DFT results

* t-phase Hf₀.₅Zr₀.₅O₂ (P42/nmc) with 3.12% Ca (cation-site basis) and 1.56% compensating O vacancies (O-site basis), clamped to the polar phase's (111) plane at 0% biaxial strain, in its own lowest orientation, one quasi-random Zr16Hf15CaO63 cell: r²SCAN+rVV10 mean Born effective charge of Ca 2.53 e, mean Born effective charge of Hf 5.27 e, mean Born effective charge of Zr 5.39 e, mean Born effective charge of O -2.66 e
* polar orthorhombic (Pca21) Hf0.5Zr0.5O2 with Ca on 6.25% of the cation sites and W on 6.25% of the cation sites, stress-free, one quasi-random Hf14Zr14Ca2W2O64 cell: r²SCAN+rVV10 mean Born effective charge of Ca 2.57 e, mean Born effective charge of Hf 5.28 e, mean Born effective charge of Zr 5.36 e, mean Born effective charge of W 6.67 e, mean Born effective charge of O -2.61 e